Computed values

BaGaSbF (P4/nmm), (100) surface, 9.6 Å film by r²SCAN → surface formation energy 0.35 J m⁻²
CaGa2SiN4 (I-42m) by r2SCAN+rVV10 → average electron effective mass 0.24 mₑ
YMnFeGe2 (#119), (100) face, film 3.9 angstroms in thickness by HSE06 → electronic DOS in a window of about ±0.2 eV centered on the Fermi energy 0.382 states/eV per atom, spin polarisation near the Fermi level 26.54 %, maximum local spin moment 4.003 μ_B
Zn6SiGe2O12 (#1) by AM05+U → average electron effective mass 0.33 mₑ
SrHgSn (P63mc), (11-20) surface, 4.9 Å film by PBEsol → E_vac − E_CBM 3.10 eV
Ba4SiCl4 (#12), (001) face, film 9.7 angstroms in thickness by r2SCAN+D3(BJ)-ATM → E_vac − E_VBM 2.69 eV
rhodium monoboride (#194), (10-10) face, film 5.8 angstroms in thickness by LDA (remark: doubtful: it includes the strain energy of another functional's geometry) → surface formation energy 2.90 J m⁻²
ilmenite nickel(II) titanate by BEEF-vdW → maximum local spin moment 1.532 μ_B; vs measured: ordered moment = 2.2 μB (trigonal, for Ni, 4.2 K)
MgPtPd4 (#65), neutral boron at an interstitial site (B_i), calculated in a cell of 36 atoms by r²SCAN → max. displacement of host atoms 0.098 Å
LuCuZnAs2 (#156) by r²SCAN → V/N 18.9 Å^3/atom
MgBeSi2P4 (#82) by SCAN → calculated E_gap 1.57 eV
aluminium phosphate (#63), neutral phosphorus vacancy (V_P), 48-atom supercell, referenced to the pure elements by PBEsol → defect formation energy 15.56 eV